First-principles data

Task: estimate the r²SCAN result for CaFeRuAs2 (I-4m2).
Answer: DOS(EF) 0.28 per eV per atom

Q: What does r²SCAN give for La4FeSn (Immm)?
A: The nearest-neighbour Fe–Fe distance is 2.34 angstrom, the minimum La–Fe interatomic distance is 2.81 angstrom, the nearest-neighbour La–La distance is 3.27 angstrom and the minimum La–Sn interatomic distance is 3.52 angstrom.

Task: estimate the r²SCAN result for Ru2AlSn (P4/mmm).
Answer: L* value 71, redness (a*) -3, color parameter b* -3 and CIELAB chroma C* 4

Task: estimate the r2SCAN+rVV10 result for La6CTe5 (C2/m).
Answer: atomic volume 31.6 Å^3/atom

Task: estimate the r2SCAN+U result for La2CuNiO6 (R-3).
Answer: La 5d orbital occupancy per atom 1.1, band center ε_5d − EF of occupied La states -2.96 eV, La 4f orbital occupancy per atom 0.2, band center ε_4f − EF of occupied La states -2.11 eV, Cu 3d orbital occupancy per atom 9.0 and band center ε_3d − EF of occupied Cu states -4.20 eV

Task: estimate the r2SCAN+U result for Ti2NbO6 (P-31m).
Answer: Ti 3d orbital occupancy per atom 2.0, band center ε_3d − E_VBM of occupied Ti states -4.60 eV, Nb 4d orbital occupancy per atom 2.4, band center ε_4d − E_VBM of occupied Nb states -6.15 eV, O 2p orbital occupancy per atom 4.9 and band center ε_2p − E_VBM of occupied O states -4.82 eV

Q: What does r2SCAN+rVV10 give for CsAuThSe3 (Cmcm)?
A: The Cs 5p orbital occupancy per atom is 6.0, the band center ε_5p − E_VBM of occupied Cs states is -8.19 eV, the Au 5d orbital occupancy per atom is 9.6, the band center ε_5d − E_VBM of occupied Au states is -3.52 eV, the Th 6d orbital occupancy per atom is 2.4 and the Th 5f orbital occupancy per atom is 0.7.

Q: What does r²SCAN give for TaRhGe (F-43m)?
A: The calculated energy gap is 1.31 eV.

Q: What does r²SCAN give for Mg2Pd2Zn15 (R-3m)?
A: The calculated energy gap is 0.00 eV.

Task: estimate the r2SCAN shifted to the HSE06 gap result for FeAsTe (P21).
Answer: real part of the refractive index for E ∥ b at 589 nm 4.83, refractive index at 589 nm nearly normal to the ab plane 5.07 and RI at 589 nm (vibration direction 4° from a) 5.16

Task: estimate the r²SCAN result for Ba4Ni3C5 (C2/m).
Answer: small-sphere absorption in water over the 400–700 nm range 20 μm²/μm³ and small-sphere absorption in water over the 700–1350 nm range 8.4 μm²/μm³

Task: estimate the HSE06 result for AlCr2Te4 (Fd-3m).
Answer: calculated energy gap 0.00 eV